Simulation summary

Compound & Symmetry & Method & Shear modulus [GPa] & Young's modulus [GPa] \\
\hline
Nb3Sb & Pm-3n & PBE & 82 & 212 \\
tetragonal LiAlO2 (lithium metaaluminate) & No. 129 & r2SCAN & 103 & 251 \\
Pd3Pt3Sn2Ge & P-62m & r2SCAN & 42.4 & 118 \\
tetragonal ScNbO4 (scandium orthoniobate) & No. 109 & r2SCAN & 93 & 243 \\
rhombohedral NaTa(BO3)2 & No. 148 & r2SCAN & 44 & 108 \\
monoclinic CuMn2F6 & No. 14 & r²SCAN+U & 30 & 80 \\
cubic Ni3AlB & No. 221 & r2SCAN & 71 & 190 \\
orthorhombic LuTi2B2O & No. 65 & PBE & 155.1 & 365 \\